Q: What does r²SCAN give for rutile F2Ni [P42/mnm] ((001)-plane biaxial strain: +1.6%)?
A: The net spin moment is 0.00 μB/atom.

Q: What does r²SCAN give for hexagonal CuGeIn2O6 [P-6m2]?
A: The net spin moment is 0.12 μB/atom.

Q: What does optB88-vdW give for monoclinic Co3GePd3Si2 [Pm] (+2.25% shear, axes [001] and [010])?
A: The net spin moment is 0.20 μB/atom.

Task: estimate the r²SCAN result for tetragonal CoFeO4Zn [P4122].
Answer: net spin moment 0.00 μB/atom

Task: estimate the HSE result for SrMnS3 [P63mc].
Answer: net spin moment 0.60 μB/atom

Q: What does GGA-PBE give for rhombohedral FeNiO6Ti2 [R3]?
A: The net spin moment is 0.60 μB/atom.

Q: What does DFT-LDA give for CoAu6Si [P4/mmm] (on the lattice of CoPd6Si)?
A: The net spin moment is 0.00 μB/atom.

Task: estimate the GGA-PBEsol result for rhombohedral Co2Fe [R3m] ((10-10)-plane biaxial strain: -3%).
Answer: net spin moment 1.75 μB/atom